Calculated properties

SevenNet-0 (machine-learned potential) predicts that ordered Sr<sub>0.5</sub>Ca<sub>0.5</sub>HfO<sub>3</sub> (space group P4/mmm) has a ΔH<sub>f</sub> of -3.34 eV atom⁻¹.
DFT-PBEsol gives ordered Mg<sub>0.5</sub>Zn<sub>0.5</sub>O (space group P3m1) a ΔH<sub>f</sub> of -2.06 eV atom⁻¹.